Calculated properties

crystal  space group  case  method  remark  result
Sc2TeSe  R3m  -  RPA@r2SCAN  -  formation energy -1.52 eV/atom
ZnLiRbF6  P312  +1.5% uniaxial deformation along [0001], cell otherwise fixed  PET-OMAD-S (machine-learned potential)  -  lowest optical phonon at the zone centre (negative if imaginary) 62.96 cm⁻¹
In4Ca2S7O  R3m  -  r2SCAN  -  density 4.014 g/cm³; mean distance to the nearest neighbour 2.500 Å; lattice constant a 7.642 Å; lattice constant c 19.14 Å; mean distance from O to its 4 nearest neighbours 2.318 Å; mean distance from S to its 4 nearest neighbours 2.645 Å
PdV2SrO8  P-3  -  AM05  -  electron effective mass 2.57 m_e
InGa5Bi6  P3m1  on the lattice of InGa5Sb6  LDA  -  calculated band gap 0.00 eV
SnGeSTe  Pm  under biaxial strain of -0.5% in the (100) plane  optB86b-vdW  -  energy relative to the unstrained cell 0.309 meV/atom; mean in-plane stress, positive in tension -0.339 GPa
NiSi2P3  Imm2  +2% uniaxial strain along [100]  SCAN+rVV10  -  density of states within about 0.2 eV of the Fermi level 0.251 states/eV per atom
Hf2CCd  R3m  -  r2SCAN  -  volume 17.6 Å³/atom
Cd2Hg2CaS5  Imm2  -  HSE06  -  calculated smallest direct gap 1.572 eV
Sc3Bi2AgSe8  R3m  -  MACE-MPA-0 (machine-learned potential)  -  formation energy -1.04 eV/atom
TiZrV2Si2  I4mm  -  r2SCAN  without LO-TO splitting  highest zone-center phonon 398 cm-1
AlZnPdRh  P4mm  +1.5% axial strain in the [110] direction  SOGGA  -  volume 13.4 Å³/atom
SiGe  P4322  -  GFN1-xTB (tight binding)  -  volume 23.1 Å³/atom
MoNbB2  Pmc21  -  LDA  -  density of states within about 0.2 eV of the Fermi level 0.412 states/eV per atom
Sn3NiSr  I4mm  -  r2SCAN+SOC  -  density of states within about 0.2 eV of the Fermi level 0.322 states/eV per atom
ZnS  R3m  on the lattice of ZnSe  r2SCAN  -  mean distance to the nearest neighbour 2.452 Å; mean distance from the S site to its 4 nearest neighbours 2.454 Å
BiLaO2S  P3m1  -  HSE06  -  calculated band gap 3.47 eV
Sn3CdTeSSe2  Amm2  in the CdZn3TeSSe2 lattice  MGGAC  -  calculated band gap 0.00 eV
Al5N2As2Sb  R3m  -  PBEsol  doubtful  density of states within about 0.2 eV of the Fermi level 0.189 states/eV per atom
Si7Sn  I-42m  -  PET-OMAD-S (machine-learned potential)  -  bulk modulus 79 GPa
AuLa2CaSr  P4/mmm  -  r2SCAN  -  volume 41.6 Å³/atom
PbNb2C  P63/mmc  in the Nb2GaC lattice  PBEsol  without LO-TO splitting  highest zone-center phonon 740 cm-1
SiC  P42/mnm  -1.6% biaxial strain in the (001) plane  EDIP (force field)  -  energy relative to the unstrained cell 6.382 meV/atom; mean in-plane stress, positive in tension -5.512 GPa
V2YLaO8  I-4  under biaxial strain of -1% in the (100) plane  PBEsol  -  lowest optical phonon at the zone centre (negative if imaginary) 113.9 cm⁻¹; mean electronic relative permittivity 5.066; long-wavelength refractive index (mean over directions) 2.251
Nb2Ru2CN  Imm2  -  PET-OMAD-S (machine-learned potential)  -  volume 12.3 Å³/atom
Mg4TeSe3  Pm-3m  under biaxial strain of -2% in the (111) plane  HSE06  without LO-TO splitting  highest zone-center phonon 287 cm-1
Ru2MnV  P4/mmm  -  r2SCAN  -  density of states within about 0.2 eV of the Fermi level 0.520 states/eV per atom; mean Fermi velocity 3.868 10⁵ m/s; spin polarisation near the Fermi level 47.63 %; largest spin moment on one atom 3.588 μB
Ba3MgTa2O9 (barium magnesium tantalate)  P-3m1  -  GAM  -  calculated band gap 3.41 eV
InSc2CuN  P4/mmm  -  PBEsol  without LO-TO splitting  highest zone-center phonon 467 cm-1
TlMgRhI6  P312  -  r2SCAN-L  -  volume 38.7 Å³/atom
MnFe3Ta2  R-3m  -  PBEsol  doubtful  magnetic moment 0.15 μB/atom
Mg4SeTe3  I-42m  under biaxial strain of -1.6% in the (001) plane  LDA  -  volume 30.0 Å³/atom